DFT results

P_C at a single Shockley stacking fault (1SSF) of type (3,1) on (0001) in SiC (#186) (4H, Zhdanov sequence towards the Si face, q = +1) was studied in r²SCAN (VASP), where its net atomic charge of P from Bader analysis, site nearest the fault plane equals -2.1 e, its minimum P–Si separation for the site nearest the fault plane equals 2.143 Å, its P off-site displacement (site nearest the fault plane) equals 0.02 Å, its Bader charge on P in the bulk-like region far from the fault equals -2.1 e, its distance from P to its nearest Si neighbor in the bulk-like region far from the fault equals 2.143 Å and its off-center displacement of P far from the fault equals 0.03 Å.

Triethylaluminium adsorbed on a full inhibitor layer of (dimethylamino)trimethylsilane (bound by SiMe3(NMe2) + H* → SiC3H9* + C2H7N; 2.8 per nm²) on amorphous SiO2 with 4.1 OH per nm² (1.45 nm² cell) was studied in rev-vdW-DF2//r²SCAN+rVV10 (remark: not checked against measurements; one patch of a glass that a learned potential made; the slab has a lower form), where its adsorption energy for molecular (undissociated) adsorption, negative if favorable equals -0.59 eV.